First-principles data

| Compound | Space group | Case | Theory | Result |
|---|---|---|---|---|
| TaC | - | film with its surfaces parallel to the (001) planes, t ≈ 13 Å, outermost Ta atoms replaced with Mo | DFT-PBE | mean nearest-neighbour (NN) spacing 2.165 Å; height difference Δz between the highest and lowest atoms 11.24 Å; nearest-neighbor distance between a substituted site and the rest of the film 2.035 Å |
| InP | - | film with its surfaces parallel to the (001) planes, t ≈ 14 Å, outermost In atoms replaced with Al | DFT-PBE | mean nearest-neighbour (NN) spacing 2.586 Å; height difference Δz between the highest and lowest atoms 10.91 Å; nearest-neighbor distance between a substituted site and the rest of the film 2.433 Å |
| NbWMoSi6 | Fmm2 | (1 0 0) face, d_slab = 4.6 Å | DFT-PBEsol | mean nearest-neighbour (NN) spacing 2.515 Å; film thickness measured between the outermost atomic centers 2.677 Å; separation of the closest pair of atoms 2.475 Å |
| Ga4AlP5 | - | (100) film, about 9 Å thick ({310} on the underlying cubic axes), with In for the outermost Ga | DFT-PBE | mean nearest-neighbour (NN) spacing 2.405 Å; height difference Δz between the highest and lowest atoms 9.405 Å; nearest-neighbor distance between a substituted site and the rest of the film 2.953 Å |
| TiMoN2 | P-6m2 | (11-20) face, d_slab = 8.6 Å | DFT (LDA) | mean nearest-neighbour (NN) spacing 2.030 Å; film thickness measured between the outermost atomic centers 7.120 Å; separation of the closest pair of atoms 1.925 Å |
| Mg2PdZn | P4/mmm | (1 1 0) face, d_slab = 4.5 Å | DFT-PBEsol | mean nearest-neighbour (NN) spacing 2.698 Å; film thickness measured between the outermost atomic centers 2.599 Å; separation of the closest pair of atoms 2.669 Å |
| HfSn2S6 | R-3 | two-dimensional crystal, layer number N = 1 | PBE+D3(BJ) | mean nearest-neighbour (NN) spacing 2.574 Å; height difference Δz between the highest and lowest atoms 2.954 Å; a-axis length 6.335 Å |
| Ba2N | R-3m | (10-11) surface, 16.8 Å film | DFT-PBEsol | mean nearest-neighbour (NN) spacing 2.648 Å; film thickness measured between the outermost atomic centers 15.24 Å; separation of the closest pair of atoms 2.561 Å |
| InBP2 | - | film with its surfaces parallel to the (11-20) planes, ~7 Å thick, indexed on the ordered crystal's axes, outermost P replaced by Sb | DFT-PBEsol | mean nearest-neighbour (NN) spacing 2.128 Å; height difference Δz between the highest and lowest atoms 7.360 Å; nearest-neighbor distance between a substituted site and the rest of the film 2.255 Å |
| PdNiGeSi | Pmn2_1 | (0 1 0) face, d_slab = 17.1 Å | DFT-PBE | mean nearest-neighbour (NN) spacing 2.386 Å; film thickness measured between the outermost atomic centers 16.30 Å; separation of the closest pair of atoms 2.285 Å |
| delta1-MoN | - | (11-20) face, d_slab = 4.3 Å | DFT-PBE | mean nearest-neighbour (NN) spacing 2.091 Å; film thickness measured between the outermost atomic centers 2.718 Å; separation of the closest pair of atoms 2.062 Å |
| InGaSe2 | R3m | two-dimensional crystal, 3L | PBE+D3(BJ) | mean nearest-neighbour (NN) spacing 2.571 Å; height difference Δz between the highest and lowest atoms 21.37 Å; average layer-to-layer distance 8.127 Å |